Compound & Symmetry & Method & Bulk modulus B [GPa] \\
\hline
NiAuSb & F-43m & r2SCAN meta-GGA & 122 \\